Simulation summary

Calculations on Ge–S bond oxidation in GeH2(OH)-SGeH3 (GeS2 cluster model) by aqueous H2O2 (3 more waters included explicitly, 1 mol dm⁻³ etchant, oxidation proceeds stepwise) with ωB97M-V/C-PCM//B3LYP-D4 (remark: this method missed its lab check; no saddle was found, so a constrained structure stands in for it) yield a G_rel of the 3rd TS (Ge-O bond-forming step, T = 25 °C, zero at separated reactants) of -88.0 kJ/mol.

Calculations on the silicon nitride wet-etch step in which water, aided by H3PO4, cleaves the Si-N bond of the model cluster Si(OH)2F-NHSiH3 in aqueous solution (associative pathway, 3 additional explicit waters, etchant concentration 1 mol/L) with ωB97M-V/C-PCM//B3LYP-D4 (remark: this method missed its lab check; in ωB97M-V/SMD it lies below a neighboring minimum, so is no barrier from that side) yield a ΔG‡ for H transfer via TS3 measured from the separated reactants at 25 °C of 33.5 kJ/mol.